DFT results

Crystal  Space group  Method  ΘCW [K]  observed
Al₂CuO₄  I4₁/amd  r2SCAN+U  -17  -
ZnMnSn2O6  R3  r2SCAN+U  -7.5  -
schneiderhöhnite (As₅Fe₄O₁₃)  -  r2SCAN+U  -185  -
La₂Pd₂Y₃  C2/m  r2SCAN  86  -
PdSbO4  P2/c  r2SCAN  -52  -
F₅LaMn  C2/c  r2SCAN+U  -25  -
Ni₂O₆Sr₃  R-3c  r2SCAN+U  -0.78  -
Pb4FeSb3O13  R3m  r2SCAN+U  -17  -
ScCo2NiC  P4/mmm  r2SCAN  616  -
Cl₅CsCuTl₂  I422  r2SCAN+U+rVV10  -23  -
Mn2F7  C2/c  r2SCAN+U+rVV10  536  -
CoMnO₄  C2/c  r2SCAN+U  43  -
Mn₂NiO₆  C2/m  r2SCAN+U+rVV10  41  -
MgHgNiF6  P-31c  r2SCAN+U  -1.9  -
Ca₂O₆ScW  P2₁/c  r2SCAN+U  13  -
Cl₆CsMnSc  P312  r2SCAN+U+rVV10  -0.63  -
Ba2CoF6  C2/m  r2SCAN+U  -1.7  -
F₁₂Fe₃SrTl₂  C2/m  r2SCAN+U  -182  -
perovskite FeO₃Ti  Pnma  r2SCAN+U  -95  FeO3Ti (ilmenite, R-3): Curie-Weiss temperature = 17 K
K4OsO4  C2/m  r2SCAN  -5.4  -
Cl₆MnNi₂  C2/m  r2SCAN+U+rVV10  5.3  -
SrRuTaO6  P312  r2SCAN  -71  -
Ba2FeAs2O6  C2/m  r2SCAN+U  2.1  -
Cl₉Rb₃V₂  P6₃/mmc  r2SCAN+U+rVV10  0.75  -